First-principles data

Within RPBE//r2SCAN+rVV10, a neutral Ga atom on Al's site in H-covered AlN(000-1) (H on three top atoms in four, 1.00 nm² cell) (remark: r2SCAN+rVV10 missed its lab check) is found to have a segregation energy from the sixth atomic layer to the second atomic layer, negative if favourable of -0.08 eV and an energy change on moving the atom from the sixth to the fourth layer of -0.01 eV.